Compound & Space group & System & Functional & Result \\
\hline
SnHfPb$_{2}$O$_{6}$ & Pmm2, orthorhombic & +3.6% biaxial strain in the (001) plane & GGA-PBE & ΔE vs. the undeformed cell 27.41 meV per atom; ⟨σ$_{∥}$⟩ (tension positive) 7.976 GPa \\
ZrSn3S8 & R-3m & -2% uniaxial strain along [0001] & RPBE & ΔE vs. the undeformed cell 2.187 meV per atom; uniaxial stress (tension positive) -1.367 GPa \\
CoPd$_{5}$Si$_{2}$Ge & Amm2, orthorhombic & -3% uniaxial strain along [100] & PET-OMat-S (machine-learned potential) & ΔE vs. the undeformed cell 2.822 meV per atom; uniaxial stress (tension positive) -1.921 GPa \\
AlOCl & Pmmn, orthorhombic & -2% uniaxial strain along [100] & MACE-MPA-0+D3(BJ) (machine-learned potential) & ΔE vs. the undeformed cell 3.664 meV per atom; uniaxial stress (tension positive) -3.859 GPa \\
PdCo & R$\bar{3}$m, rhombohedral & +2% uniaxial strain along [0001], other dimensions held & PET-OMat-S (machine-learned potential) & ΔE vs. the undeformed cell 4.921 meV per atom; uniaxial stress (tension positive) 5.772 GPa \\
NiRuGe$_{2}$ & P2$_{1}$/m, monoclinic & -1.2% biaxial strain in the (001) plane & PET-MAD-S 1.6 (machine-learned potential) & ΔE vs. the undeformed cell 2.995 meV per atom; ⟨σ$_{∥}$⟩ (tension positive) -2.921 GPa \\
Ga5As3Sb2 & R3m & +3.6% biaxial strain in the (11-20) plane, other dimensions held & GGA-PBEsol & ΔE vs. the undeformed cell 25.91 meV per atom; ⟨σ$_{∥}$⟩ (tension positive) 4.446 GPa \\
SnPbSTe & C2/m, monoclinic & +1% uniaxial strain along [010], other dimensions held & DFT-LDA & ΔE vs. the undeformed cell 0.815 meV per atom; uniaxial stress (tension positive) 0.949 GPa \\